DFT results

CdCsNaO2 (space group C2/m)
functional: DFT-PBEsol
remark: without LO-TO splitting
highest phonon wavenumber at q = 0 (without LO–TO splitting): 452 1/cm